We ran r²SCAN on La3Pd7Si4 [C2/m] and found that its electrons per atom (filled shells, Si 3p) is 2.9 and its band centre from the Fermi level (filled shells, Si 3p) is -3.15 eV.
When CaAt2 [P-3m1] is calculated with r2SCAN+rVV10 shifted to the HSE06 gap, the refractive index at 589 nm (across c) is 2.20 and the refractive index at 589 nm (along c) is 2.19.
We ran r²SCAN on the Hf-Zr-In compound Hf3Zr2In [Cmmm] and found that its resistivity times mean free path along worst axis is 18.7 ×10⁻¹⁶ Ω m².
We ran r2SCAN+rVV10 on rubidium thallium technetium chloride (RbTlTcCl6) [P-31c] and found that its field gradient Vzz (Rb) is 2.66 ×10²¹ V/m², its field gradient's asymmetry (Rb) is 0.00, its quadrupole coupling size (Rb) is 8.60 MHz, its highest NQR line (Rb) is 4.30 MHz, its field gradient Vzz (Tl) is 7.58 ×10²¹ V/m² and its field gradient's asymmetry (Tl) is 0.00.
We ran r²SCAN on the Sc-Mg-Zn compound Sc5MgZn3 [P6_3/mcm] and found that its absorption of a small sphere in water (400 to 700 nm) is 20 μm²/μm³ and its absorption of a small sphere in water (700 to 1350 nm) is 7.9 μm²/μm³.
We ran r²SCAN on silver oxide (Ag2O3) [Fdd2] and found that its electron mass (along c) is 0.84 m_e, its electron mass (along a) is 0.85 m_e and its electron mass (along b) is 1.6 m_e.
When niobium tungsten oxide (NbWO4) [Cmmm] is calculated with r2SCAN+U, the gap slope with pressure is -18.8 meV/GPa, the theoretical gap slope with log volume is 4.28 eV, the theoretical least direct gap slope with log volume is 3.98 eV, the log moment slope with log volume is 0.45 and the hydrostatic bulk modulus is 228 GPa.
When the Ta-Nb-Au compound Ta4Nb4Au [I4/mmm] is calculated with r²SCAN, the reflectance (450 nm) is 53 %, the reflectance (550 nm) is 59 %, the reflectance (633 nm) is 62 % and the reflectance (650 nm) is 63 %.
We ran r²SCAN on palladium molybdenum oxide (Pd2MoO6) [P4_2/mnm] and found that its mean electron mass is 0.63 electron masses.
When PuTlHF6 [P1] is calculated with r²SCAN, the site moments (Pu) is 3.44 μB.
We ran r²SCAN on Ag2AsS2 [C2/m] and found that its plasma frequency is 2.32 eV, its rms Fermi velocity is 5.99 ×10⁵ m/s, its resistivity times mean free path is 55.1 ×10⁻¹⁶ Ω m², its lowest plasma frequency is 0.41 eV, its highest plasma frequency is 3.96 eV and its resistivity times mean free path along best axis is 18.9 ×10⁻¹⁶ Ω m².
We ran GW (G₀W₀@r2SCAN) on Na2SeO4 [Fddd] and found that its theoretical least direct gap is 7.54 eV, its quasiparticle weight at valence top is 0.79, its quasiparticle weight at conduction bottom is 0.86, its theoretical band gap with spin-orbit coupling is 7.47 eV and its theoretical least direct gap with spin-orbit coupling is 7.54 eV.
When Sc4SbAsTe2 [P2/m] is calculated with r²SCAN, the absorption of a small sphere in water (400 to 700 nm) is 12 μm²/μm³ and the absorption of a small sphere in water (700 to 1350 nm) is 9.6 μm²/μm³.
When barium titanium vanadium oxide (Ba2TiVO6) [I4/mmm] is calculated with r2SCAN+U, the bulk over shear modulus is 1.46, the longitudinal sound speed is 7.14 km/s, the transverse sound speed is 4.27 km/s, the mean sound speed is 4.73 km/s, the Debye temperature is 605 K and the minimum lattice thermal conductivity is 1.6 W/(m K).
When TlHgPuCl6 [P-31c] is calculated with r2SCAN+U, the field gradient Vzz (Tl) is -1.27 ×10²¹ V/m², the field gradient's asymmetry (Tl) is 0.51, the field gradient Vzz (Cl) is 7.10 ×10²¹ V/m², the field gradient's asymmetry (Cl) is 0.82, the quadrupole coupling size (Cl) is 14.0 MHz and the highest NQR line (Cl) is 7.77 MHz.
When hafnium niobium boride (Hf2NbB6) [P6/mmm] is calculated with r²SCAN, the unscreened plasma energy of free electrons is 6.68 eV, the lowest plasmon is 22.30 eV, the sunlight absorbed by an opaque piece is 39 %, the daylight through a 10 nm film is 30 %, the width of hyperbolic range is 0.00 eV and the mean interband ε2 from 800 to 2500 nm is 22.